DFT results

Task: estimate the DFT (LDA) result for ScInAlN3 (P3m1).
Answer: average electron effective mass 0.53 m_e

Experimentally, unstrained SiC (zincblende, F-43m) has an electron mass of 0.31 m_e.
Task: estimate the DFT (LDA) result for zinc-blende SiC (+2.4% uniaxial strain along [110]) (remark: doubtful: differences from other cells or methods may come from unequal k-meshes, smearings or other settings).
Answer: average electron effective mass 0.30 m_e

As measured, GaAs (F-43m) has an electron mass of 0.067 m_e (cubic, 300 K).
Q: What does DFT-PBEsol give for ZB GaAs?
A: The average electron effective mass is 0.02 m_e.

As measured, InP (cubic, F-43m) at ambient pressure has an electron mass of 0.08 m_e.
Q: What does rSCAN give for zinc-blende InP (at 2 GPa)?
A: The average electron effective mass is 0.08 m_e.